Crystal	Symmetry	Case	Method	Volume [Å³ per atom]
Zn3Hg3S4Te2	Cm, #8	-	DFT (PBEsol)	25.0
ReVZr2	R-3m, #166	-	SevenNet-l3i5 (machine-learned potential)	18.6
Zr4Nb2B3C	C2, #5	-	WC	15.4
LaY4Ta2O12	Cm	-	hybrid DFT (HSE06)	13.8
Zn2BeCdS4	P3m1, #156	-	MACE-MPA-0 (machine-learned potential)	20.2
Pd3ScAl2	P4/mmm, #123	-	BEEF-vdW	15.9
Zn2Mo2C	P6_3/mmc, #194	-	PET-OMAD-S (machine-learned potential)	14.0
chalcopyrite ZnSiAs2	I-42d, #122	pressurized to 1 GPa	SevenNet-0 (machine-learned potential)	22.1